{"formula": "tetragonal (P42/nmc) HfO2 with W on 6.25% of the cation sites and compensating vacancies on 3.12% of the cation sites", "case": "stress-free, one quasi-random Hf29W2O64 cell", "xc": "r²SCAN+rVV10", "remark": "not checked against measurements; the tetragonal cell is distorted, and is tetragonal only on average; the cell is held, and may deform if free", "average ion-clamped dielectric constant ε∞": 4.76}
{"formula": "monoclinic (P21/c) Hf0.5Zr0.5O2 with Fe on 12.5% of the cation sites and compensating vacancies on 3.12% of the O sites", "case": "stress-free, one quasi-random Hf14Zr14Fe4O62 cell", "xc": "DFT (LDA)", "remark": "not checked against measurements; the gap is narrow, which makes responses unsure", "average ion-clamped dielectric constant ε∞": 5.45}
{"formula": "polar orthorhombic (Pca21) HfO₂ with Sc on 6.25% of the cation sites and W on 3.12% of the cation sites", "case": "stress-free, Hf₂₉Sc₂WO₆₄ SQS supercell, one configuration", "xc": "DFT-PBEsol", "remark": "not checked against measurements", "average ion-clamped dielectric constant ε∞": 5.23}
{"formula": "t-HfO₂:Mg (P42/nmc) with 6.25% Mg on the cation sublattice and 3.12% charge-compensating V_O on the O sublattice", "case": "stress-free, Hf₃₀Mg₂O₆₂ SQS supercell, one configuration", "xc": "DFT (LDA)", "remark": "not checked against measurements; the tetragonal cell is distorted, and is tetragonal only on average", "average ion-clamped dielectric constant ε∞": 5.02}
{"formula": "ZrO₂ with the monoclinic P21/c structure and dual cation substitution by Ge (3.12%) and Ti (3.12%)", "case": "stress-free, Zr₃₀GeTiO₆₄ SQS supercell, one configuration", "xc": "DFT-PBEsol", "remark": "not checked against measurements", "average ion-clamped dielectric constant ε∞": 5.35}
{"formula": "Hf₀.₅Zr₀.₅O₂ with the monoclinic P21/c structure and dual cation substitution by Y (3.12%) and Ta (3.12%)", "case": "stress-free, Hf₁₅Zr₁₅YTaO₆₄ SQS supercell, one configuration", "xc": "DFT-r2SCAN", "remark": "not checked against measurements", "average ion-clamped dielectric constant ε∞": 4.71}
{"formula": "t-HfO₂:Tb (P42/nmc) with 12.5% Tb on the cation sublattice and 3.12% charge-compensating V_O on the O sublattice", "case": "stress-free, Hf₂₈Tb₄O₆₂ SQS supercell, one configuration", "xc": "DFT-r2SCAN", "remark": "not checked against measurements; the tetragonal cell is distorted, and is tetragonal only on average; the cell is held, and may deform if free", "average ion-clamped dielectric constant ε∞": 4.63}
{"formula": "polar orthorhombic Hf₀.₅Zr₀.₅O₂ with Te substituting for 6.25% of the cations", "case": "stress-free, Hf₁₅Zr₁₅Te₂O₆₄ SQS supercell, one configuration", "xc": "DFT-HSE06", "remark": "not checked against measurements", "average ion-clamped dielectric constant ε∞": 4.66}
{"formula": "tetragonal (P42/nmc) ZrO2 with Be on 3.12% of the cation sites and compensating vacancies on 1.56% of the O sites", "case": "clamped to the polar phase's (111) plane at -2% biaxial strain, in its own lowest orientation, one quasi-random Zr31BeO63 cell", "xc": "DFT-PBEsol", "remark": "not checked against measurements", "average ion-clamped dielectric constant ε∞": 5.45}
{"formula": "Er-substituted m-phase Hf₀.₅Zr₀.₅O₂ (P21/c) with an Er cation fraction of 6.25% and a compensating O-vacancy fraction of 1.56%", "case": "stress-free, Hf₁₅Zr₁₅Er₂O₆₃ SQS supercell, one configuration", "xc": "DFT (LDA)", "remark": "not checked against measurements", "average ion-clamped dielectric constant ε∞": 5.05}
{"formula": "Zr-doped m-HfO₂ (P21/c, 50% of cation sites) with layer-by-layer dopant filling of adjacent cation planes normal to the polar phase's c axis", "case": "fully relaxed Hf₁₆Zr₁₆O₆₄ supercell", "xc": "DFT-r2SCAN", "remark": "not checked against measurements", "average ion-clamped dielectric constant ε∞": 4.70}
{"formula": "t-ZrO₂:Y (P42/nmc) with 12.5% Y on the cation sublattice and 3.12% charge-compensating V_O on the O sublattice", "case": "in-plane cell vectors of the polar phase's (001) plane scaled by +2% biaxial strain, own orientation of lowest energy, one special quasi-random Zr₂₈Y₄O₆₂ cell", "xc": "DFT-PBEsol", "remark": "not checked against measurements; the tetragonal cell is distorted, and is tetragonal only on average", "average ion-clamped dielectric constant ε∞": 5.23}
{"formula": "Cd-substituted m-phase HfO₂ (P21/c) with a Cd cation fraction of 3.12% and a compensating O-vacancy fraction of 1.56%", "case": "stress-free, Hf₃₁CdO₆₃ SQS supercell, one configuration", "xc": "DFT-r2SCAN", "remark": "not checked against measurements", "average ion-clamped dielectric constant ε∞": 4.52}
{"formula": "Y–Ce co-doped polar o-phase ZrO₂ (Pca2_1) with Y on 12.5% and Ce on 6.25% of cation sites, compensated by vacancies on 3.12% of O sites", "case": "stress-free, Zr₂₆Y₄Ce₂O₆₂ SQS supercell, one configuration", "xc": "DFT-PBEsol", "remark": "not checked against measurements; the polar phase is strongly distorted", "average ion-clamped dielectric constant ε∞": 5.48}
{"formula": "Hf₀.₅Zr₀.₅O₂:Al,Ce (P21/c monoclinic), Al on 6.25% and Ce on 3.12% of cation sites, compensating vacancies on 1.56% of O sites", "case": "stress-free, Zr₁₅Hf₁₄Al₂CeO₆₃ SQS supercell, one configuration", "xc": "DFT (LDA)", "remark": "not checked against measurements", "average ion-clamped dielectric constant ε∞": 5.14}
{"formula": "polar orthorhombic (Pca21) HfO₂ with 12.5% Ce on the cation sites, the dopants filling adjacent cation planes in turn, normal to the a axis", "case": "fully relaxed Hf₂₈Ce₄O₆₄ supercell", "xc": "DFT-r2SCAN", "remark": "not checked against measurements", "average ion-clamped dielectric constant ε∞": 5.01}
{"formula": "tetragonal (P42/nmc) Hf0.5Zr0.5O2", "case": "clamped to the polar phase's (111) plane at 0% biaxial strain, in its own lowest orientation, one quasi-random Hf16Zr16O64 cell", "xc": "r²SCAN+rVV10", "remark": "not checked against measurements", "average ion-clamped dielectric constant ε∞": 4.93}
{"formula": "Hf₀.₅Zr₀.₅O₂:La,Ge (P21/c monoclinic), La on 6.25% and Ge on 3.12% of cation sites, compensating vacancies on 1.56% of O sites", "case": "stress-free, Zr₁₅Hf₁₄La₂GeO₆₃ SQS supercell, one configuration", "xc": "r²SCAN+rVV10", "remark": "not checked against measurements", "average ion-clamped dielectric constant ε∞": 4.70}
{"formula": "monoclinic (P21/c) Hf0.5Zr0.5O2 with Er on 12.5% of the cation sites and compensating vacancies on 3.12% of the O sites", "case": "stress-free, one quasi-random Hf14Zr14Er4O62 cell", "xc": "DFT-PBEsol", "remark": "not checked against measurements", "average ion-clamped dielectric constant ε∞": 4.97}
{"formula": "Ti-doped monoclinic HfO₂ (P21/c) with 37.5% of cation sites substituted", "case": "stress-free, Hf₂₀Ti₁₂O₆₄ SQS supercell, one configuration", "xc": "DFT-r2SCAN", "remark": "not checked against measurements", "average ion-clamped dielectric constant ε∞": 5.29}
{"formula": "t-Hf₀.₅Zr₀.₅O₂:Dy (P42/nmc) with 12.5% Dy on the cation sublattice and 3.12% charge-compensating V_O on the O sublattice", "case": "stress-free, Hf₁₄Zr₁₄Dy₄O₆₂ SQS supercell, one configuration", "xc": "DFT (LDA)", "remark": "not checked against measurements; the tetragonal cell is distorted, and is tetragonal only on average; nearer to cubic than to tetragonal", "average ion-clamped dielectric constant ε∞": 5.25}
{"formula": "t-phase ZrO₂ (space group P42/nmc) with 12.5 cation% La and 12.5 cation% Nb", "case": "stress-free, Zr₂₄La₄Nb₄O₆₄ SQS supercell, one configuration", "xc": "DFT (LDA)", "remark": "not checked against measurements", "average ion-clamped dielectric constant ε∞": 5.63}
{"formula": "t-Hf₀.₇₅Zr₀.₂₅O₂ (space group P42/nmc) with uncompensated vacancies on 1.56% of the O sublattice", "case": "stress-free, Hf₂₄Zr₈O₆₃ SQS supercell, one configuration", "xc": "DFT-PBEsol", "remark": "not checked against measurements", "average ion-clamped dielectric constant ε∞": 5.48}
{"formula": "polar orthorhombic ZrO₂ with Sn substituting for 3.12% of the cations", "case": "stress-free, Zr₃₁SnO₆₄ SQS supercell, one configuration", "xc": "DFT (LDA)", "remark": "not checked against measurements", "average ion-clamped dielectric constant ε∞": 5.49}
{"formula": "polar Pca2₁ phase of HfO₂ with 12.5 cat.% Tm and compensating vacancies on 3.12% of O sites", "case": "stress-free, Hf₂₈Tm₄O₆₂ SQS supercell, one configuration", "xc": "DFT-PBEsol", "remark": "not checked against measurements", "average ion-clamped dielectric constant ε∞": 4.98}
{"formula": "polar Pca2₁ phase of HfO₂ with 18.8 cat.% Ga and compensating vacancies on 4.69% of O sites", "case": "stress-free, Hf₂₆Ga₆O₆₁ SQS supercell, one configuration", "xc": "DFT (LDA)", "remark": "not checked against measurements", "average ion-clamped dielectric constant ε∞": 4.97}
{"formula": "polar orthorhombic (Pca21) ZrO2 with S on 3.12% of the anion sites", "case": "fully relaxed Zr₃₂O₆₂S₂ supercell", "xc": "DFT-HSE06", "remark": "not checked against measurements", "average ion-clamped dielectric constant ε∞": 4.89}
{"formula": "t-phase ZrO₂ (space group P42/nmc) with 3.12 cation% Gd and 3.12 cation% Ta", "case": "stress-free, Zr₃₀GdTaO₆₄ SQS supercell, one configuration", "xc": "DFT-PBEsol", "remark": "not checked against measurements", "average ion-clamped dielectric constant ε∞": 5.57}
{"formula": "polar orthorhombic (Pca21) ZrO2 with Zn on 3.12% of the cation sites and compensating vacancies on 1.56% of the O sites", "case": "stress-free, one quasi-random Zr31ZnO63 cell", "xc": "DFT-PBEsol", "remark": "not checked against measurements", "average ion-clamped dielectric constant ε∞": 5.46}
{"formula": "polar Pca2₁ phase of Hf₀.₅Zr₀.₅O₂ with 12.5 cat.% La and compensating vacancies on 3.12% of O sites", "case": "stress-free, Hf₁₄Zr₁₄La₄O₆₂ SQS supercell, one configuration", "xc": "DFT-PBEsol", "remark": "not checked against measurements", "average ion-clamped dielectric constant ε∞": 5.22}
{"formula": "tetragonal (P42/nmc) HfO₂ doped with 6.25 at.% Si (cation basis)", "case": "in-plane cell vectors of the polar phase's (001) plane scaled by 0% biaxial strain, own orientation of lowest energy, one special quasi-random Hf₃₀Si₂O₆₄ cell", "xc": "DFT-r2SCAN", "remark": "not checked against measurements; the tetragonal cell is distorted, and is tetragonal only on average", "average ion-clamped dielectric constant ε∞": 4.58}
{"formula": "polar orthorhombic ZrO₂ with Sn substituting for 6.25% of the cations", "case": "stress-free, Zr₃₀Sn₂O₆₄ SQS supercell, one configuration", "xc": "DFT-r2SCAN", "remark": "not checked against measurements", "average ion-clamped dielectric constant ε∞": 5.00}